Simulation summary

tetragonal (P42/nmc) ZrO2 co-doped with 9.38 at.% Al and 9.38 at.% V (cation basis), stress-free, one quasi-random Zr26Al3V3O64 cell by r²SCAN+rVV10 (remark: the tetragonal cell is distorted, and is tetragonal only on average; the cell is held, and may deform if free) -> effective polar phonon frequency 245 cm-1
gas-phase DEA reaction MoH2 + e⁻ → MoH + H⁻ by PBE0-D3(BJ)//ωB97X-D3(BJ) (remark: not checked against measurements) -> thermochemical threshold energy at 0 K 1.72 eV
polar orthorhombic (Pca21) Hf0.5Zr0.5O2 with Ca on 3.12% of the cation sites and compensating vacancies on 1.56% of the O sites, (001) film at -3% biaxial strain, one quasi-random Zr16Hf15CaO63 cell, lowest unconstrained path found for polarization reversal in 32 formula units by DFT-PBEsol (remark: not checked against measurements; the path passes a structure below both polar states) -> switching barrier 23.5 meV per formula unit
TaF3⁺ + OH⁻ channel in the electron-impact ion-pair dissociation of gas-phase TaF3(OH) by ωB97M-V//ωB97X-D3(BJ) (remark: not checked against measurements) -> thermochemical threshold energy at 0 K 11.23 eV
Li–Si pair (neutral atoms, isolated), lowest electronic state found, relative to the separate atoms by scalar-relativistic MP2 (remark: not checked against measurements) -> interaction energy (0.6 Å apart) 90.91 eV, interaction energy (0.7 Å apart) 55.10 eV, interaction energy (0.8 Å apart) 35.06 eV, interaction energy (0.9 Å apart) 23.45 eV, interaction energy (1 Å apart) 16.39 eV, interaction energy (1.1 Å apart) 11.81 eV
monoclinic (P21/c) Hf0.5Zr0.5O2 with Sc on 12.5% of the cation sites and compensating vacancies on 3.12% of the O sites, clamped to the polar phase's (111) plane at +2% biaxial strain, in its own lowest orientation, one quasi-random Hf14Zr14Sc4O62 cell by r²SCAN+rVV10 -> effective coordination number of Sc 6.1, mean bond length of Sc 2.122 Å, effective coordination number of Hf 6.5, mean bond length of Hf 2.116 Å, effective coordination number of Zr 6.5, mean bond length of Zr 2.134 Å
three-coordinated Si defect (2 × N, 1 × O neighbors) near the interface of Si(001) with Si2N2O, 3.5 Å into the amorphous Si2N2O from interface 1, total charge 0, reaction: Si-H + HF → Si-F + H2 by RPBE + transition-state theory with a kT/h prefactor (remark: one path at one site in one model; not checked against measurements) -> log10 of the zero-point-corrected forward rate per second (at 125 °C) -2.3, log10 of the zero-point-corrected forward rate per second (at 400 °C) 4.2
amorphous InGaZnO4, Zn atom (neighbours O at 2.02 and 2.09 Å; H at 1.63 and 1.70 Å; nearest metal Ga at 3.08 Å; 1.54 Å from the defect) at an O vacancy holding two H (charge 0; as two H on metals; the missing O was bonded to 1 Ga and 2 Zn; nearest metals Zn at 1.5 Å, Zn at 2.7 Å, Zn at 2.8 Å, Zn at 3.5 Å and Ga at 3.5 Å) by LAK on r²SCAN geometries (remark: such values missed their lab check; a learned potential made the glass; the structure isn't a minimum in HSE06; includes a lasting rearrangement of the glass) -> quadrupole coupling C_Q of ⁶⁷Zn 14.0 MHz, field-gradient asymmetry η 0.06
gaseous Ge(OH), name: hydroxogermanium by ωB97X-D3(BJ) -> Ge-O distance 1.786 Å
monoclinic HfO2 (P21/c), indium atom occupying a hafnium lattice site, net spin 2 μB at charge +1 and 1 μB at charge 0 by DD-r²SCAN (remark: the same atoms are lower as another defect; the host itself traps this carrier about as well) -> transition level above valence band (+1/0) 0.85 eV, transition level below conduction band (+1/0) 5.73 eV
bcc-W(110)/2-monolayer bcc-Mo(110)/bcc-W(110) stack, listed from the bottom up, strained by up to 0.4%, close-packed rows parallel by RPBE (remark: the same calculation in r2SCAN missed its lab check; an idealized interface) -> work of adhesion (between the Mo and the upper W) 5.77 J/m²
amorphous phase of In-Ga-Zn-O with 1:1:2 cation stoichiometry, O atom (bonded to 4 Zn; 3.44 Å from the defect) at interstitial H (charge -1; as H on metal; nearest metals Zn at 1.6 Å, Zn at 1.9 Å, Zn at 2.6 Å, Ga at 2.8 Å and Zn at 3.2 Å) by LAK on r²SCAN geometries (remark: such values missed their lab check; a learned potential made the glass; usually not the lowest form at this charge) -> quadrupole coupling C_Q of ¹⁷O -2.16 MHz
isolated slab with 6 metal-atom layers built from bulk antipolar Pbca ZrO2 in the (100) orientation, indexed on a 10.1 × 5.3 × 5.1 Å cell, with 1 H2O taken up on each face per 27 Å² cell by r²SCAN+rVV10 (remark: not checked against measurements) -> spacing between cation layers 1 and 2 (counted from the surface, mean of both faces) 2.318 Å, spacing between cation layers 2 and 3 (counted from the surface, mean of both faces) 2.711 Å, spacing between cation layers 3 and 4 (counted from the surface, mean of both faces) 2.321 Å
amorphous phase of In-Ga-Zn-O with 3:1:1 cation stoichiometry, In atom (bonded to 5 O; to 6 O without the defect; 1.69 Å from the defect) at an O vacancy (charge 0; the missing O was bonded to 2 In and 1 Zn; nearest metals In at 1.7 Å, Zn at 1.8 Å, In at 1.9 Å, In at 3.3 Å and Zn at 3.3 Å) by LAK on r²SCAN geometries (remark: such values missed their lab check, which had only other elements; a learned potential made the glass; it may ionize in a larger cell; includes a lasting rearrangement of the glass) -> quadrupole coupling C_Q of ¹¹⁵In 242 MHz
Pt (Fm-3m), free-standing 1.13 nm thick (111) film, 5 atomic layers, 300 K, current along [1-21] by DFT-PBEsol (remark: not checked against measurements) -> ballistic conductance per width (Fermi level shifted by -0.2 eV) 26.9 G₀/nm, ballistic conductance per width (Fermi level shifted by -0.1 eV) 28.2 G₀/nm, ballistic conductance per width (Fermi level shifted by +0.1 eV) 22.1 G₀/nm, ballistic conductance per width (Fermi level shifted by +0.2 eV) 18.8 G₀/nm
NH2NH(ads) on Rh(211) by rev-vdW-DF2 -> net Bader charge on the adsorbate -0.17 e, work function change on adsorption (one adsorbate per 1.07 nm²) -0.89 eV, highest harmonic wavenumber of the adsorbate 3371 cm-1
amorphous SiO2 film surface with an areal OH density of 4.1/nm², bis(cyclopentadienyl)dimethylhafnium adsorbed on a full inhibitor layer of (dimethylamino)trimethylsilane (bound by SiMe3(NMe2) + H* → SiC3H9* + C2H7N; 2.8 per nm²), less one molecule per cell,, 1.45 nm² cell by transition-state theory on HSE06-D3(BJ)//r²SCAN+rVV10 (remark: not checked against measurements; one patch of a glass that a learned potential made; the slab has a lower form; with estimated vibrations) -> Arrhenius activation energy of molecular desorption (250 °C) 0.74 eV, log10 of the rate constant of molecular desorption in s⁻¹ (150 °C) 8.9, log10 of the rate constant of molecular desorption in s⁻¹ (250 °C) 10.6, log10 of the rate constant of molecular desorption in s⁻¹ (350 °C) 11.8
amorphous ternary oxide containing gallium and zinc in a mole ratio of 1 to 1, O atom (bonded to 2 Ga and 2 Zn; 3.90 Å from the defect) at interstitial H (charge -1; as a hydroxyl; nearest metals Ga at 2.2 Å, Ga at 2.4 Å, Zn at 2.4 Å, Zn at 2.6 Å and Zn at 2.7 Å) by DFT (r2SCAN) (remark: such values missed their lab check; a learned potential made the glass; metals trap two of the electrons, and in HSE06 such forms are almost never as stable as charge +1; includes a lasting rearrangement of the glass; the sign means little, as η is near 1) -> quadrupole coupling C_Q of ¹⁷O 2.66 MHz, field-gradient asymmetry η 0.94
the gas-phase dissociative electron attachment e⁻ + GaF3(py) → GaF3⁻ + pyridine, py: pyridine by B2GP-PLYP-D3(BJ)//ωB97X-D3(BJ) (remark: not checked against measurements) -> thermochemical threshold energy at 0 K -0.01 eV
bare RuAl(110) surface, S atom (in C4H9S; bonded to C, and to 2 Ru of the surface) of reacted BuSH (split into C4H9S (on Ru) and H (on Ru)), coverage 1.00 per nm² by r²SCAN on r²SCAN+rVV10 geometries (remark: other products may be lower) -> Bader charge of S (ground state) -0.34 e, Bader charge of S (with the core hole, counting its charge) -0.34 e, adsorbate's gain of Bader electrons with the core hole (which overstates the charge transfer) 0.81
amorphous Si3N4 with surface densities of 4.3 NH2 and 4.3 NH per nm², full inhibitor layer of benzaldehyde (bound by benzaldehyde + H* → C7H7O*), 1.16 nm² cell, 4.3 molecules per nm² by rev-vdW-DF2//r²SCAN+rVV10 (remark: r2SCAN+rVV10 missed its lab check on layers' densities and losses; one patch of a glass that a learned potential made; the slab has a lower form; this layer may not form) -> mean reaction energy per molecule -0.76 eV, reaction energy of putting back the most weakly held molecule -0.70 eV
polar Pca2₁ phase of Hf0.5Zr0.5O2 with 9.38 cat.% Sr and compensating vacancies on 4.69% of O sites, stress-free, one quasi-random Zr15Hf14Sr3O61 cell by r²SCAN+rVV10 -> mean Bader charge of Sr 1.60 e, mean Bader charge of Hf 2.71 e, mean Bader charge of Zr 2.68 e, mean Bader charge of O -1.36 e
one Ti atom on substrate-free monolayer 1H-WSe2 with a W-centred vacancy including three of its first-shell Se atoms (cut from the top face), where it lands from below by r²SCAN+rVV10 -> Bader charge of Ti 1.39 e, Hirshfeld moment of Ti 0.37 μB, net spin moment 2 μB, shortest Ti-Se distance 2.44 Å, shortest Ti-W distance 3.08 Å
Si(001)-2x1:H, reaction SnCl4(g) + H* → SnCl3* + HCl(g) (exchange with a surface group; the two bonds swap partners) at a surface Si atom, 2.36 nm² cell by ωB97M-V//r²SCAN+rVV10 (remark: not checked against measurements) -> adsorption energy before reaction (negative if bound) -0.49 eV
reaction Ir(acac)* + O* → Ir(CH3C(O)CC(CH3)O)* + OH* on Ir(211), acac: acetylacetonate by rev-vdW-DF2 -> C-H distance in the transition state (breaking bond) 1.55 Å, H-O distance in the transition state (forming bond) 1.12 Å, magnitude of the transition state's imaginary frequency (rigid slab) 710 cm-1, net Bader charge on the adsorbate in the transition state -0.93 e, zero-point correction to the forward barrier -0.18 eV
zinc-blende Si0.5Ge0.5 (F-43m), interstitial chromium (Cr_i) diffusion, an ordered alloy, path: the lowest for long-range travel, charge +1 by DFT (r2SCAN) (remark: a rival form or path lies close; not checked against measurements) -> migration barrier at a hydrostatic volume change of -1.5% 0.660 eV, migration barrier at a hydrostatic volume change of +1.5% 0.572 eV, migration barrier at -2% biaxial strain in the (001) plane in the most favourable orientation 0.693 eV, migration barrier at +2% biaxial strain in the (001) plane in the most favourable orientation 0.543 eV, migration barrier at -1% strain under uniaxial stress along [110] in the most favourable orientation 0.620 eV, migration barrier at +1% strain under uniaxial stress along [110] in the most favourable orientation 0.586 eV
reaction Ir(SiH3)(CO)4(g) + e⁻ → Ir(SiH3)(CO)3⁻(g) + CO⁺(g) + e⁻ by ωB97M-V//ωB97X-D3(BJ) (remark: not checked against measurements) -> thermochemical threshold energy at 0 K 13.45 eV
CH2C(CH)CH2(ads) on Mo(111) by optB88-vdW//rev-vdW-DF2 (remark: the same calculation in rev-vdW-DF2 missed its lab check) -> formation energy (against CH4(g) and H2(g)) 2.84 eV
amorphous Ga2O3 (a-Ga2O3), O atom (neighbours Ga at 1.86 Å (which has 4 O), Ga at 1.95 Å (5 O), Ga at 2.15 Å (5 O); 2.62 Å from the defect) at an O vacancy holding one H (charge 0; as H on metal; the missing O was bonded to 3 Ga; nearest metals Ga at 1.2 Å, Ga at 1.8 Å, Ga at 2.5 Å, Ga at 3.1 Å and Ga at 3.2 Å) by HSE06 on r²SCAN geometries (remark: not checked against measurements; a learned potential made the glass; this form is never the stable one in HSE06) -> isotropic ¹⁷O hyperfine coupling -46.7 MHz, principal ¹⁷O hyperfine value (smallest in size) -31.9 MHz, principal ¹⁷O hyperfine value (middle in size) -32.3 MHz, principal ¹⁷O hyperfine value (largest in size) -75.8 MHz
gas-phase reaction RuCp(dmpd) + H2 → Ru(dmpd)H + CpH, dmpd: 2,4-dimethylpentadienyl by ωB97M(2)//PBE0-D3(BJ) (remark: not checked against measurements; the saddle lies below the separated products; oxidative addition wasn't searched) -> activation enthalpy at 298 K (one step, from separated reactants) 198.6 kJ/mol
Al2 Ca1 (Fd-3m), random distribution of Al on the Ca sublattice, 5.9 per 100 lattice sites, or 18% of the Ca sites, atoms at rest, averaged over directions by PBEsol + Kubo-Greenwood (remark: not checked against measurements) -> residual resistivity 32.2 μΩ cm, residual resistivity per defect concentration 5.5 μΩ cm per % of sites
Ni(OH)⁺ formation from gas-phase NiO(OH) (e⁻ + NiO(OH) → Ni(OH)⁺ + O + 2e⁻) by ωB97M-V//ωB97X-D3(BJ) (remark: not checked against measurements) -> thermochemical threshold energy at 0 K 12.04 eV